EAM (force field) predicts that Co8 Cu4 Ni1 Pd2 Pt1 (I4/mmm) (remark: doubtful: it relaxed to a cell whose proportions differ from the given one's by over 8%) has a bulk modulus of 163 GPa.